DFT results

With MACE-MPA-0 (machine-learned potential), we obtain for Nb3AsP2 (Fdd2) a lowest zone-centre optic mode frequency (negative when imaginary) of 117.0 cm-1.
Calculations on As4Te3S3 (Cm) with DFT-LDA (remark: doubtful: it includes the strain energy of another functional's geometry) yield an E_f of -0.1 eV/atom.
With DFT (PBEsol), we obtain for a neutral missing zirconium atom in ZrNi4Ag (F-43m) (24-atom supercell, elemental reference states) a defect formation enthalpy ΔHf of 5.4 eV.
With r2SCAN meta-GGA, we obtain for CrFe2Al (P4/mmm) an electronic density of states near the Fermi level (within about 0.4 eV) of 0.702 states/eV per atom, a spin polarization ratio near the Fermi energy of 78.15 % and a maximum site-projected spin moment of 1.450 Bohr magnetons.